{"compound": "spinel NFO", "space_group": "#227", "method": "r2SCAN+U", "ΔEf [eV/atom]": -1.48, "measured": "formation enthalpy -258.1 kcal/mol (trevorite)"}
{"compound": "zinc disulfate (ZnS2O7)", "space_group": "#4", "method": "DFT-r2SCAN", "ΔEf [eV/atom]": -1.44}
{"compound": "MoS2Br12", "space_group": "C2/m", "method": "r2SCAN+U+rVV10", "ΔEf [eV/atom]": -0.22}
{"compound": "Ba14Mn15GeO35", "space_group": "#196", "method": "r2SCAN+U", "ΔEf [eV/atom]": -2.40}
{"compound": "Cu3MnO6", "space_group": "#164", "method": "r2SCAN+U", "ΔEf [eV/atom]": -0.97}
{"compound": "Bi2O3", "space_group": "P63mc", "method": "r2SCAN+rVV10", "ΔEf [eV/atom]": -1.31, "measured": "Bi2O3 (P21/c): formation enthalpy -577 kJ/mol (298 K)"}
{"compound": "aluminium hydroxide (Al(OH)3)", "space_group": "#161", "system": "no spin", "method": "r2SCAN+rVV10", "ΔEf [eV/atom]": -1.90, "measured": "Al(OH)3 (phase not stated): formation enthalpy -306.2 kcal/mol"}
{"compound": "AgF5", "space_group": "#14", "method": "DFT-PBE", "ΔEf [eV/atom]": -0.62}
{"compound": "MnCrTeSeI", "space_group": "Pnma", "method": "r2SCAN+rVV10", "ΔEf [eV/atom]": -0.67}
{"compound": "MgGa2Te2Br2", "space_group": "P3m1", "method": "r2SCAN+rVV10", "ΔEf [eV/atom]": -0.95}
{"compound": "KTaF6", "space_group": "Fm-3m", "method": "DFT-HSE06", "ΔEf [eV/atom]": -3.42}
{"compound": "MnNi2P", "space_group": "Cmcm", "method": "r2SCAN+rVV10", "ΔEf [eV/atom]": -0.48}